Calculated properties

| formula | symmetry | system | theory | remark | result |
|---|---|---|---|---|---|
| the reaction SiBr3N(CH3)2* → SiBr2N(CH3)2* + Br* on Si-terminated hexagonal MoSi2(10-11) | - | - | harmonic transition-state theory on rev-vdW-DF2 | this method missed its lab check on barriers; the saddle is mainly another motion than the bond's breaking | log10 k_fwd (s⁻¹) at 200 °C 4.9; log10 k_fwd (s⁻¹) at 300 °C 6.0; log10 k_fwd (s⁻¹) at 400 °C 6.8; log10 of the reactive sticking coefficient at 300 °C -6.1 |
| amorphous SiN:H containing 20 at.% hydrogen (modeled as Si44N62H26) | - | one He atom, bottleneck of one cell, ring atoms: 9 Si and 9 N, center to nearest atom of unperturbed glass: 1.5 Å, shortest contact: 1.73 Å for He–H | transition-state theory on r2SCAN+rVV10 | not checked against measurements; the glass is a bond-switching model; uncertain by an order of magnitude or more; a real film may be far more permeable | log10 of that cell's dilute-gas permeability in mol/(m s Pa) at 25 °C -21.6; log10 of that cell's dilute-gas permeability in mol/(m s Pa) at 200 °C -18.5; log10 of that cell's dilute-gas permeability in mol/(m s Pa) at 400 °C -17.0 |
| quartz (silicon(IV) oxide) | P3221 | C at an interstitial site (C_i), energetically preferred configuration in each charge state | HSE06 | not checked against measurements | lowest principal value of the force dipole tensor at defect charge q = 0 (positive when it dilates the crystal) 0.7 eV; median of the three elastic dipole tensor eigenvalues for the defect with charge 0 (positive when the crystal tends to expand) 3.9 eV; largest eigenvalue of the defect force-dipole tensor at charge 0 (positive when the defect expands the lattice) 7.1 eV |
| Ga-terminated GaAs(001) capped with HfO2 | - | O atom (bonded to 3 Hf at 2.04 to 2.14 Å; 6.1 Å into the amorphous HfO2 from the interface) in a stack | r2SCAN ΔSCF on HSE06 geometries | atoms' shifts narrowly missed their lab check; one small model of the interface | core-level shift (CLS) of O 1s from its mean binding energy at interior sites of the amorphous HfO2 0.30 eV |
| diamond cubic elemental silicon | Fd-3m | substitutional Rh impurity (Rh_Si), charge 0, spin 1/2, about C3v symmetry, nucleus: Si with 4 Si at 2.35 to 2.36 Å, 3.79 Å from the atom with the most spin, mean of 3 alike | DD-PBE0 on HSE06 geometries | sensitive to the k-mesh | Voronoi atomic spin population ρ 0.027 electrons |
| wurtzite AlN with La on 16.7% of the cation sites | - | (0001) film at -1% biaxial strain, one quasi-random Al40La8N48 cell | LDA | not checked against measurements | c-axis longitudinal speed of sound under open-circuit conditions 8.69 km s⁻¹ |
| thermal ALD of Ru on Ru(0001) from Ru(PhEt)(chd), then O2, then CH3OH | - | doses: 10 Pa for 2 s then 100 Pa for 10 s then 100 Pa for 10 s, with 5 s purges, PhEt: ethylbenzene, chd: 1,3-cyclohexadiene | a mean-field microkinetic model on r2SCAN+rVV10//rev-vdW-DF2 (worse than guessing on published processes) | this model missed its lab check; the model has no sink for the precursor's carbon, so any that stays limits growth; no growth of Ru, with solid RuO2 favoured; that may be false, as this functional puts deposition too far uphill | net per-cycle Ru growth at 100 °C 0.00 atoms/nm² |
| low-density a-InGaZnO4 model with ρ = 4.75 g·cm⁻³ | - | O atom (bonded to 1 In and 2 Ga at 1.86 to 2.05 Å), pristine, quenched model 1 | HSE06 on r2SCAN geometries | such values missed their lab check; a learned potential made the glass | ¹⁷O quadrupolar coupling constant C_Q 6.13 MHz |